Calculated properties

At the hybrid DFT (HSE06) level, ordered Rb0.5K0.5TaTeO6 [C222_1, No. 20] shows a calculated smallest direct band-gap energy Eg,dir of 3.95 eV, a calculated density of 5.73 g/cm3 and an E_hull (compound itself excluded from the hull) of -1 meV/atom.
According to hybrid DFT (HSE06), RaHfO3 [Pm-3m] has a calculated smallest direct band-gap energy Eg,dir of 5.25 eV and a calculated fundamental gap including spin–orbit effects of 5.01 eV.